WMo2C3 (space group P-6m2), neutral W vacancy, 24-atom cell; r2SCAN meta-GGA; density of electronic states g(E) within roughly 0.4 eV on either side of the Fermi level: 0.274 states/eV per atom